First-principles data

We ran r²SCAN on Na6Cd2S5 in No. 44 and found that its total magnetic moment per atom is 0.00 Bohr magnetons per atom.
When Hf3Ta2Ge3C in No. 12 is calculated with r²SCAN, the total magnetic moment per atom is 0.00 Bohr magnetons per atom.
We ran r2SCAN+rVV10 on Cs3SbO3 in No. 198 and found that its total magnetic moment per atom is 0.00 Bohr magnetons per atom.
We ran r2SCAN+U on MnPd2F6 in No. 162 and found that its total magnetic moment per atom is 0.11 Bohr magnetons per atom.
When scacchite (MnCl2) is calculated with r2SCAN+rVV10, the total magnetic moment per atom is 0.00 Bohr magnetons per atom.
We ran r2SCAN+rVV10 on K35F39 in No. 2 and found that its total magnetic moment per atom is 0.00 Bohr magnetons per atom.
We ran r2SCAN+U+rVV10 on CdCl2-type CoCl2 and found that its total magnetic moment per atom is 0.00 Bohr magnetons per atom.
When AgCa2YSe4 in No. 139 is calculated with r2SCAN+rVV10, the total magnetic moment per atom is 0.00 Bohr magnetons per atom.
We ran GGA-PBE on MgGa2SiN4 in No. 7 and found that its total magnetic moment per atom is 0.00 Bohr magnetons per atom.
When YCl2 in No. 139 is calculated with GGA-PBE, the total magnetic moment per atom is 0.00 Bohr magnetons per atom.
We ran r2SCAN+U on CuMn(CO3)2 in P-1 and found that its total magnetic moment per atom is 0.00 Bohr magnetons per atom.
We ran GGA-PBE on YAB (YAl3(BO3)4) in No. 155 and found that its total magnetic moment per atom is 0.00 Bohr magnetons per atom.
We ran HSE on RbAuI2 in No. 140 and found that its total magnetic moment per atom is 0.00 Bohr magnetons per atom.
When AgFe3Se5 in No. 1 is calculated with HSE, the total magnetic moment per atom is 0.00 Bohr magnetons per atom.
We ran r2SCAN+rVV10 on TlAu3Te2 in No. 164 and found that its total magnetic moment per atom is 0.00 Bohr magnetons per atom.
We ran GGA-PBE on YNi5 in F-43m and found that its total magnetic moment per atom is 0.28 Bohr magnetons per atom.
When Cu2Mg3O4Cl2 in No. 139 is calculated with r²SCAN, the total magnetic moment per atom is 0.00 Bohr magnetons per atom.
We ran r2SCAN+D4 on AlN2Cl3 in No. 186 and found that its total magnetic moment per atom is 0.00 Bohr magnetons per atom.
We ran r²SCAN on MgWO4 in I41/amd and found that its total magnetic moment per atom is 0.00 Bohr magnetons per atom.
We ran r2SCAN+U on MgMnTiO4 in No. 74 and found that its total magnetic moment per atom is 0.00 Bohr magnetons per atom.
We ran r2SCAN+rVV10 on BaV2O6 in No. 12 and found that its total magnetic moment per atom is 0.00 Bohr magnetons per atom.
When MnFeO3 in No. 148 is calculated with r2SCAN+U (remark: the magnetic order is undecided), the total magnetic moment per atom is 0.00 Bohr magnetons per atom.
When Li2Pd2Sn in No. 160 is calculated with r²SCAN, the total magnetic moment per atom is 0.00 Bohr magnetons per atom.
When Sc3Ni2CdAl3 in P-6 is calculated with r²SCAN, the total magnetic moment per atom is 0.00 Bohr magnetons per atom.